Q: What does HSE06-D3(BJ)//r²SCAN+rVV10 give for the reaction MoCl5 → MoCl4* + Cl* at a full inhibitor layer of dichlorodimethylsilane (bound by SiMe2Cl2 + H* → SiC2H6Cl* + HCl; 3.6 per nm²), less one molecule per cell, on amorphous Al2O3 with 7.2×10¹⁴ OH/cm² (1.11 nm² supercell) (remark: not checked against measurements; one patch of a glass that a learned potential made; the slab has a lower form)?
A: The apparent activation energy relative to the separated reactants is 0.50 eV, the activation energy from the adsorbed state is 1.36 eV and the inhibitor-induced shift in transition-state energy (inhibited minus uninhibited surface, each at its best site) is 2.46 eV.

Task: estimate the HSE06 on r²SCAN+rVV10 geometries result for RP-structured Ba2TiO4 (no external stress) (remark: not checked against measurements).
Answer: energy relative to 1 perovskite BaTiO3 + 1 rock-salt BaO -360.5 meV per formula unit

Q: What does r²SCAN+rVV10 give for the reaction Si-O + H2O → Si-OH + H-O of one molecule with one Si-O bond in Si2N2O (amorphous) (r(Si–O) = 1.67 Å, θ(Si–O–Si) = 89°, one bond selected for low E_product, attacked Si CN = 2 (O) + 2 (N), leaving O CN = 2 (Si)) (remark: a learned potential made the glass)?
A: The change in zero-point energy on forming the prereaction complex from the gas-phase molecule and the empty glass is 0.14 eV.

Q: What does r²SCAN+rVV10 give for W/Ru(0001) (single adatom, 1.5% biaxial compression) (remark: not checked against measurements)?
A: The activation energy for adatom hopping along the easiest direction is 0.651 eV.

Task: estimate the HSE06//r²SCAN+rVV10 result for anatase TiO2(101) after O-to-F exchange of 3.4 O atoms/nm² (2 F per O removed), starting from the clean surface (1.16 nm² surface cell).
Answer: vacuum-level shift ΔE_vac from the unmodified surface, with the slab-interior potential as reference 1.45 eV

Q: What does ωB97M-V//ωB97X-D3(BJ) give for NiF⁻ formation by gas-phase elimination of atomic F from NiF2⁻ (remark: not checked against measurements; a ground state's spin is unsure; an electronic state is unsure)?
A: The fragmentation energy at 0 K is 5.81 eV.

Q: What does HSE06 give for an O_C-B_Si pair in 4H-SiC (lowest formation energy configuration for each q) (remark: not checked against measurements)?
A: The minimum principal component of the elastic dipole tensor for q = 0 (positive = expansive) is -15.1 eV, the intermediate eigenvalue of the elastic dipole tensor in charge state 0 (positive for lattice expansion) is -13.2 eV and the largest eigenvalue of the defect force-dipole tensor at charge 0 (positive when the defect expands the lattice) is 4.0 eV.

Q: What does HSE06 on r²SCAN+rVV10 geometries give for wurtzite Al0.67Sc0.33N containing 8.33 at.% boron relative to total cations ((0001) film, εxx = εyy = +1%, single SQS cell (Al28Sc16B4N48)) (remark: this method missed its lab check)?
A: The calculated E_gap (counting any defect levels) is 3.55 eV.

Q: What does PBEsol (partly with r²SCAN force constants) + T-matrix and Boltzmann transport give for Fe_i in zincblende GaAs (charge state 0, 2 unpaired spins, defect concentration 1e20 cm⁻³) (remark: the same calculation in r2SCAN missed its lab check; leaves out scattering by the defect's spin or reorientation)?
A: The average phonon-defect scattering rate at 0.5 THz due to force-constant changes only is 0.054 ns⁻¹, the average phonon-defect scattering rate at 1 THz due to force-constant changes only is 1.2 ns⁻¹, the average phonon-defect scattering rate at 1.5 THz due to force-constant changes only is 19 ns⁻¹, the average phonon-defect scattering rate at 2 THz due to force-constant changes only is 69 ns⁻¹, the average phonon-defect scattering rate at 3 THz due to force-constant changes only is 44 ns⁻¹ and the average phonon-defect scattering rate at 4 THz due to force-constant changes only is 8.1 ns⁻¹.

Q: What does detailed balance with unit sticking on optB88-vdW//rev-vdW-DF2 give for C6H6 on Co(0001) (remark: the same calculation in rev-vdW-DF2 missed its lab check on binding energies)?
A: The log10(k_des/s⁻¹) at 200 °C is 1.1, the log10(k_des/s⁻¹) at 300 °C is 3.7 and the log10(k_des/s⁻¹) at 400 °C is 5.5.

Q: What does r²SCAN+rVV10//rev-vdW-DF2 give for the bond-breaking step that turns adsorbed AlBrI into adsorbed AlBr plus iodine adatom on Al/Sc-terminated Al3Sc(111) (remark: the same calculation in rev-vdW-DF2 missed its lab check)?
A: The activation energy from the adsorbed reactant is 0.05 eV.

Q: What does rev-vdW-DF2//r²SCAN+rVV10 give for the reaction O-H* + Si(nPr)(OMe)3 → O-Si(nPr)(OMe)2* + MeOH (Si(nPr)(OMe)3 = trimethoxy(propyl)silane) on hydroxylated monoclinic ZrO2(-111), with 4.5 bridging OH per nm² (1.33 nm² cell) (remark: r2SCAN+rVV10 missed its lab check on barriers; includes a rearrangement of the surface)?
A: The activation energy from the adsorbed state is 0.42 eV.